Computed values

compound & space group & method & ΔH$_f$ [eV/atom] \\
\hline
BaPdAgIn & R3m & DFT-r2SCAN & -0.51 \\
Zr8Co2C & C2/m & DFT-r2SCAN & -0.27 \\
EuZn & Pm-3m & DFT-r2SCAN & -0.29 \\
CaPd4 & Imma & DFT-r2SCAN & -0.38 \\